| Crystal | Symmetry | Functional | Volume [Å³/atom] |
|---|---|---|---|
| Nb2VCr | C2 | vdW-DF2 | 16.2 |